Simulation summary

Q: What does DFT-r2SCAN give for Zn substituting for Al (site 2 of 2) in In4Al2P3As3 (space group R3) (1 in 4)?
A: The lattice parameter along the a axis is 7.103 angstrom, the c is 20.58 angstrom, the mean distance between the dopant and its 4 nearest neighbours is 2.438 angstrom and the relative variation of the volume per atom is -0.433 %.

Q: What does SevenNet-l3i5 (machine-learned potential) give for zirconium substituting for magnesium in AlB2-type MgB2 (space group P6/mmm, hexagonal) (site fraction 1/24)?
A: The substitution energy is -2.66 eV.

Task: estimate the DFT-PBEsol result for a neutral carbon-site vacancy (site 1 of 3) in Ti3VC3N (space group R3m, rhombohedral) (32 atoms/cell).
Answer: density of states within about 0.4 eV of the Fermi energy 0.354 states/eV per atom

Task: estimate the DFT (LDA) result for a neutral Li interstitial in RbCl2F (space group P4/mmm) (32-atom cell).
Answer: net spin magnetisation per cell 1 Bohr magnetons and highest spin magnetic moment among all atomic sites 0.442 Bohr magnetons

Q: What does DFT-r2SCAN give for Zn5AuPd4(110) surface (space group P4/mmm, tetragonal) (6.1 Å thick film)?
A: The ⟨d_NN⟩ is 2.620 angstrom, the slab thickness d between the centres of the outermost atoms is 4.287 angstrom and the shortest interatomic distance d_min is 2.561 angstrom.

Q: What does GW (G0W0@r2SCAN) give for the (0001) surface of MgMn2F6 (space group R-3) (5.1 Å film) (remark: doubtful)?
A: The calculated E_g is 8.08 eV.

Task: estimate the DFT-PBEsol result for nickel substituting for aluminum in purple gold (Al2Au) (site fraction 1/16).
Answer: density of states within about 0.4 eV of the Fermi energy 0.379 states/eV per atom

Task: estimate the DFT-r2SCAN result for the (11-20) surface of Ir2CoAl (space group P3m1) (6.8 Å film) (remark: doubtful).
Answer: surface energy per unit area 2.43 J m-2

Q: What does DFT-r2SCAN give for Cu5Ni4Co(100) surface (space group C2/m, monoclinic) (6.2 Å thick film)?
A: The surface energy per unit area is 2.14 J m-2.

Task: estimate the HSE12s result for Sn4Au2Ni(110) surface (space group C2/m, monoclinic) (7.7 Å thick film).
Answer: calculated E_g 0.00 eV

Task: estimate the DFT-PBEsol result for CdSiPAs(010) surface (space group Cc, monoclinic) (12.2 Å thick film).
Answer: surface energy per unit area 0.70 J m-2

Q: What does DFT-HSE06 give for the (100) surface of IrPtNi2Al4 (space group I4mm) (4.1 Å film)?
A: The density of states within about 0.2 eV of the Fermi energy is 0.421 states/eV per atom.

Q: What does DFT-PBEsol give for In2Pd3As(100) surface (space group Cmc2_1, orthorhombic) (11.6 Å thick film)?
A: The work function φ is 4.31 eV.

Q: What does DFT-PBEsol give for In2Sc2YN5 (space group I4/mmm, tetragonal)?
A: The conduction-band effective mass is 0.32 mₑ.

Task: estimate the DFT-PBEsol result for WNbHf2C4(010) surface (space group C2/m, monoclinic) (7.9 Å thick film).
Answer: surface energy per unit area 3.39 J m-2

Task: estimate the PET-OMAD-S+D3(BJ) (machine-learned potential) result for Al2BP2As (space group I-4m2, tetragonal).
Answer: bulk modulus 100 GPa